With DFT-PBEsol, we obtain for Mg4HgSe2Te3 (space group Imm2) a conduction-band effective mass of 0.13 m_0.